Within r²SCAN+rVV10, the reaction ZnEt* → Zn* + Et* (further dissociation; following ZnEt2 → ZnEt* + Et*; the grafted Zn is bonded to one O of the surface) on bare (10-10)-oriented wurtzite ZnO substrate (1.34 nm² supercell) is found to have a R(C-Zn) in the transition-state geometry, new bond of 2.20 Å, a R(Zn-O) in the transition-state geometry, new bond of 1.85 Å, a TS bond length of the Zn–C bond that is cleaved of 4.33 Å and a lower bound on the imaginary frequency of the transition state of 58 1/cm.